## Sc2Ti2O7 (space group C2/m)
HSE06 results
computed bandgap: 5.5 eV